Simulation summary

According to DFT-PBEsol, Li3SbNi2O6 in C2/m has a calculated E_gap of 1.3 eV.
According to DFT-PBEsol, Ti4Co in I4/m has a ΔE_f of -0.2 eV/atom.
According to DFT-r2SCAN, a MoAl2(001) slab in Cmcm (5.5 Å film) has a mean distance to the closest neighbouring atom of 2.606 Å, a film thickness measured between the outermost atomic centers of 3.742 Å and a separation of the closest pair of atoms of 2.574 Å.
At the DFT-HSE06 level, a Rb2PtH6(110) slab in Fm-3m (8.9 Å film) shows a specific surface energy of 0.2 J m-2.